Simulation summary

We ran DFT (r2SCAN) on Zn_Cu (site 4 of 5) in triclinic Pt6Cu5 (P1) (site fraction 1/15) and found that its substitution energy is -0.83 eV.
When N substituting for O (next to 3 Lu) in Y2LuScO6 (P-6m2) (1 in 18) is calculated with DFT-PBEsol, the substitution energy is 5.28 eV.
We ran r²SCAN+rVV10 on Al_Ga (site 2 of 2) in tetragonal VGa3 (I4/mmm) (site fraction 1/27) and found that its substitution energy is -0.26 eV.
We ran MS1 on Au substituting for Sn in Ti5Sn3 (P63/mcm) (1 in 12) (remark: doubtful: it includes the strain energy of another functional's geometry) and found that its substitution energy is 0.08 eV.
When Ta_Mo in orthorhombic H2MoO3Cl2 (Pmn2_1) (site fraction 1/4) is calculated with DFT (LDA) (remark: doubtful: it includes the strain energy of another functional's geometry), the substitution energy is -0.65 eV.
When a vanadium substitutional on Sn in orthorhombic ZnGa2SnN4 (Pmm2) (site fraction 1/4) is calculated with MACE-MPA-0 (machine-learned potential), the substitution energy is -1.64 eV.
We ran mBEEF on Au_Sn in triclinic PbSnS2 (P-1) (site fraction 1/8) (remark: doubtful: it includes the strain energy of another functional's geometry) and found that its substitution energy is 0.46 eV.
When Ni substituting for Rh in RhPtGe (F-43m) (1 in 8) is calculated with DFT (r2SCAN), the substitution energy is 0.54 eV.
When Ta substituting for Sb in Cu3SbSe4 (I-42m) (1 in 4) is calculated with DFT-PBEsol, the substitution energy is -0.91 eV.
When Sb_Ge in hexagonal Ni2Ge (P6_3/mmc) (site fraction 1/12) is calculated with rVV10, the substitution energy is 0.78 eV.
We ran DFT (LDA) on Cd_Al in orthorhombic Al2MnWO8 (Cmmm) (site fraction 1/4) (remark: doubtful: it includes the strain energy of another functional's geometry) and found that its substitution energy is 6.78 eV.
We ran MS0 on a vanadium substitutional on W in cubic W3Ru (Pm-3n) (site fraction 1/24) (remark: doubtful: it includes the strain energy of another functional's geometry) and found that its substitution energy is -0.76 eV.
When Si_Al (next to 2 As and 2 P) in tetragonal Ga3Al4P2As5 (I-4m2) (site fraction 1/8) is calculated with DFT (r2SCAN), the substitution energy is 2.14 eV.
We ran DFT (LDA) on Cl_S (4-fold site) in rhombohedral Zr5S8 (R-3m) (site fraction 1/32) (remark: doubtful: it includes the strain energy of another functional's geometry) and found that its substitution energy is 0.42 eV.
We ran DFT (LDA) on Hf substituting for Mn in D019 Mn3Ga (P63/mmc) (1 in 18) (remark: not the ground state; doubtful: it includes the strain energy of another functional's geometry) and found that its substitution energy is -4.89 eV.
When Bi_Se in monoclinic MgAgSe2O6 (C2/m) (site fraction 1/6) is calculated with DFT (r2SCAN), the substitution energy is 0.97 eV.
When As_Sn in tetragonal BaIn2Ir4Sn4 (I-42m) (site fraction 1/12) is calculated with r²SCAN+rVV10+SOC (remark: doubtful: it includes the strain energy of another functional's geometry), the substitution energy is -0.03 eV.
When Bi_S in trigonal TaSnSSe3 (P3m1) (site fraction 1/4) is calculated with rev-vdW-DF2, the substitution energy is 2.21 eV.
When Sc_Y in tetragonal YZnIn2 (P4/mmm) (site fraction 1/8) is calculated with hybrid DFT (HSE06), the substitution energy is 0.41 eV.
When Co_Ru in tetragonal Ru2PtGa3 (P4/mmm) (site fraction 1/8) is calculated with r²SCAN+rVV10 (remark: doubtful), the substitution energy is 0.50 eV.
When Ca substituting for Zr (12-fold site) in Zr5Te4 (I4/m) (1 in 15) is calculated with hybrid DFT (HSE06), the substitution energy is 1.47 eV.
We ran optB88-vdW on Bi_Si in cubic Mg2Si (Fm-3m) (site fraction 1/16) (remark: doubtful: it includes the strain energy of another functional's geometry) and found that its substitution energy is 0.22 eV.
When S substituting for Te (site 1 of 2) in Pb8Se5Te3 (C2/m) (1 in 9) is calculated with DFT (LDA) (remark: doubtful: it includes the strain energy of another functional's geometry), the substitution energy is -0.57 eV.
When As_Te (next to 2 Cd and 2 Hg) in monoclinic Cd4HgS3Te2 (Cm) (site fraction 1/6) is calculated with WC (remark: doubtful: it includes the strain energy of another functional's geometry), the substitution energy is 0.96 eV.
When Co_Ni in tetragonal NiRh2S4 (I4_1/amd) (site fraction 1/4) is calculated with DFT-PBEsol, the substitution energy is 0.11 eV.
When Na_Mg (next to 1 S and 3 Se) in monoclinic MgCdSSe (Cm) (site fraction 1/8) is calculated with PET-OMat-S (machine-learned potential), the substitution energy is 1.49 eV.
We ran hybrid DFT (HSE06) on Y_Sc in wolframite-type ScTaO4 (P2/c) (site fraction 1/4) (remark: doubtful: it includes the strain energy of another functional's geometry) and found that its substitution energy is -0.12 eV.
We ran hybrid DFT (HSE06) on Ge substituting for Al (site 1 of 2) in TiPd4Al3 (R-3m) (1 in 12) and found that its substitution energy is 1.53 eV.
We ran DFT-PBEsol on Ge_Bi (11-fold site) in a sheet of CuBi (site fraction 1/16) (remark: doubtful) and found that its substitution energy is 0.33 eV.
We ran OFR2 on Ge substituting for Si (next to 1 Si, 5 Ti and 3 Zr) in Zr2Ti3Si4 (P21/c) (1 in 16) (remark: doubtful: it includes the strain energy of another functional's geometry) and found that its substitution energy is 0.20 eV.
When Zn_In in tetragonal Hf2Nb2In (I4/mmm) (site fraction 1/5) is calculated with r²SCAN+SOC (remark: doubtful: it includes the strain energy of another functional's geometry), the substitution energy is 0.26 eV.
When B_N (next to 4 Hf and 2 Zr) in tetragonal Hf2ZrTiN4 (P4/mmm) (site fraction 1/16) is calculated with MACE-MPA-0 (machine-learned potential), the substitution energy is 2.04 eV.